First-principles data

| compound | symmetry | theory | MLIP-predicted bulk modulus (Reuss average) at 300 K [GPa] |
|---|---|---|---|
| Li3Cu2SbO6 | C2/c | a learned potential, Reuss's bound at 300 K, on a structure that the potential relaxed and DFT didn't | 87.1 |
| hexagonal CaAgBi | P6₃mc | a learned potential, Reuss's bound at 300 K, on a structure that the potential relaxed and DFT didn't | 47.2 |
| orthorhombic NaZr₂TiN₄ | Cmmm | a learned potential, Reuss's bound at 300 K, on a structure that the potential relaxed and DFT didn't | 220.3 |
| cubic Li₂LaIn | Fm3̄m | a learned potential, Reuss's bound at 300 K, on a structure that the potential relaxed and DFT didn't | 43.2 |
| orthorhombic PrRh₂Hg₂Tl₅ | Amm2 | a learned potential, Reuss's bound at 300 K, on a structure that the potential relaxed and DFT didn't | 67.5 |
| cubic CuSc₂S₄ | Fd3̄m | a learned potential, Reuss's bound at 300 K, on a structure that the potential relaxed and DFT didn't | 80.1 |
| YCd2 | P6/mmm | a learned potential, Reuss's bound at 300 K, on a structure that the potential relaxed and DFT didn't | 57.7 |
| monoclinic Th₂MoC₂ | C2/m | PET-OMat, Reuss's bound at 300 K, on a structure that the potential relaxed and DFT didn't | 115.5 |
| orthorhombic ScZrGeAs | Cmcm | PET-OMAD, Reuss's bound at 300 K (on a structure that the potential relaxed and DFT didn't) | 97 |
| Y2MgRh | Fm-3m | a learned potential, Reuss's bound at 300 K, on a structure that the potential relaxed and DFT didn't | 72.3 |
| cubic La₂MgRu | Fm3̄m | a learned potential, Reuss's bound at 300 K, on a structure that the potential relaxed and DFT didn't | 61.9 |
| cubic ZrOsSb | F4̄3m | PET-OMAD, Reuss's bound at 300 K (on a structure that the potential relaxed and DFT didn't) | 138 |